Computed values

We ran SevenNet-l3i5 (machine-learned potential) on Cd substituting for Ga (site 1 of 2) in BaGa4O7 (Pmn21) (1 in 16) and found that its substitution energy is 3.7 eV.
When a Se-for-O substitution (site 2 of 2) in 6H-BaRuO3 (1 in 18) is calculated with HSE06 hybrid DFT (remark: doubtful: it includes the strain energy of another functional's geometry), the substitution energy is 4.0 eV.
We ran r2SCAN meta-GGA on a Si-for-S substitution in GeS2 (I-42d, no. 122) (1 in 20) and found that its substitution energy is 2.6 eV.
We ran HSE06 hybrid DFT on a W-for-Cu substitution in CuBC4N4 (P-43m, no. 215) (1 in 4) (remark: doubtful: it includes the strain energy of another functional's geometry) and found that its substitution energy is 3.9 eV.
When Mo substituting for Nb (site 1 of 2) in Nb3Ni5Sb5 (C2) (1 in 6) is calculated with HSE06 hybrid DFT, the substitution energy is 1.8 eV.
We ran PET-MAD-S 1.6 (machine-learned potential) on As substituting for Te (next to 3 Cd and 1 Hg) in Cd5HgSe4Te2 (Cm) (1 in 6) and found that its substitution energy is 1.2 eV.
We ran PET-OMat-S (machine-learned potential) on a Pt-for-Pd substitution (site 2 of 5) in ScNbPd14 (P4/mmm, no. 123) (1 in 28) and found that its substitution energy is 0.0 eV.
We ran PET-MAD-S 1.6 (machine-learned potential) on a Rh-for-Au substitution in Nb3Au (Pm-3n, no. 223) (1 in 8) and found that its substitution energy is -0.8 eV.
When a W-for-Zr substitution in ZrPdAg (P4/nmm, no. 129) (1 in 8) is calculated with r2SCAN+SOC (remark: doubtful), the substitution energy is 1.4 eV.
We ran r2SCAN meta-GGA on a Cr-for-Bi substitution in rhombohedral BiFeO3 (R3c, no. 161) (1 in 8) and found that its substitution energy is -1.3 eV.
We ran GGA-PBEsol on Ti substituting for Mo in V3W3Mo (P-1) (1 in 4) and found that its substitution energy is 0.4 eV.
When a Sn-for-In substitution in Sr2MgIn2 (P4/mbm, no. 127) (1 in 12) is calculated with r2SCAN meta-GGA, the substitution energy is -0.5 eV.
When a Bi-for-La substitution in LaSbO4 (C2/c, no. 15) (1 in 8) is calculated with r2SCAN meta-GGA, the substitution energy is 6.4 eV.
We ran HSE06+D3(BJ) on a Te-for-Nb substitution in 2H-NbSe2 (1 in 8) (remark: doubtful: this method may have relaxed the cell to another structure than the given one) and found that its substitution energy is 4.1 eV.
We ran GGA-PBEsol on a S-for-C substitution in Ta2CN (P-6m2, no. 187) (1 in 8) and found that its substitution energy is -1.1 eV.
When N substituting for S (next to 3 Mo) in WMoS2Te2 (R3m) (1 in 8) is calculated with rVV10 (remark: doubtful), the substitution energy is 1.7 eV.
We ran MS-B86bl on an Ag-for-Mg substitution in Ca4MgIn3 (R-3m, no. 166) (1 in 4) (remark: doubtful: it includes the strain energy of another functional's geometry) and found that its substitution energy is -0.3 eV.
We ran PET-OMat-S (machine-learned potential) on an As-for-Si substitution in ThCr2Si2-type GdIr2Si2 (1 in 10) (remark: not the ground state) and found that its substitution energy is 1.0 eV.
When a Li-for-Zn substitution in B2 YbZn (1 in 16) is calculated with DFT-LDA (remark: doubtful: it includes the strain energy of another functional's geometry), the substitution energy is 0.8 eV.
When a Hf-for-Co substitution in Heusler TiCo2Al (1 in 16) is calculated with r2SCAN meta-GGA (remark: doubtful), the substitution energy is 2.9 eV.
When an In-for-Au substitution (site 3 of 3) in Sr2Au4Ga3Al (C222, no. 21) (1 in 12) is calculated with r2SCAN+SOC (remark: doubtful: it includes the strain energy of another functional's geometry), the substitution energy is 0.9 eV.
We ran HSE06+D3(BJ) on Ta substituting for Zr (site 2 of 2) in ZrSnS3Se (P3m1) (1 in 6) (remark: doubtful: it includes the strain energy of another functional's geometry) and found that its substitution energy is 2.3 eV.
When a Ge-for-Ga substitution in InGaAsSb (Pmn2_1, no. 31) (1 in 8) is calculated with HSE06 hybrid DFT, the substitution energy is 1.4 eV.
When Cd substituting for Ga in Y2Ir3GaSi4 (P-4m2) (1 in 4) is calculated with GGA-PBEsol, the substitution energy is 0.6 eV.
When a Lu-for-Hf substitution in delta-HfN (1 in 27) is calculated with GGA-PBEsol (remark: doubtful: two programs disagree under PBEsol), the substitution energy is -0.2 eV.
When a Pd-for-Pt substitution in PtB (R-3m, no. 166) (1 in 14) is calculated with HSE06 hybrid DFT, the substitution energy is 0.3 eV.
When a Ga-for-Al substitution in ZrCuAl2 (P4/mmm, no. 123) (1 in 16) is calculated with DFT-LDA (remark: doubtful: it includes the strain energy of another functional's geometry), the substitution energy is -0.1 eV.
We ran r2SCAN meta-GGA on a N-for-C substitution (next to 6 Zr) in HfZr3C4 (R-3m, no. 166) (1 in 16) and found that its substitution energy is -2.3 eV.
We ran r2SCAN meta-GGA on a Co-for-Cr substitution in Cu3Au-type CrPt3 (1 in 8) (remark: doubtful) and found that its substitution energy is 0.9 eV.
When a Cr-for-Cu substitution in stannite Cu2ZnGeS4 (1 in 10) is calculated with GGA-PBEsol, the substitution energy is 1.1 eV.
When a Sc-for-Ti substitution (site 1 of 3) in Ti5RhPd4 (P4/mmm, no. 123) (1 in 20) is calculated with MACE-MPA-0 (machine-learned potential), the substitution energy is -0.3 eV.
When a P-for-Pb substitution (3-fold site) in minium (Pb3O4) (1 in 12) is calculated with TM (remark: doubtful: it includes the strain energy of another functional's geometry), the substitution energy is -0.7 eV.